compound; space group; case; experimental value; functional; remark; HSE06 ionization potential [eV]; electron affinity χ of the lowest-energy surface calculated with HSE06 [eV]
cubic BaSnO3; Pm-3m; (100) surface; BaSnO3 (Pm-3m): ionisation energy = 7.01 eV, electron affinity = 3.91 eV; HSE06, as a correction to r²SCAN+rVV10; from the mean of two faces 2.0 eV apart; 5.68; 3.06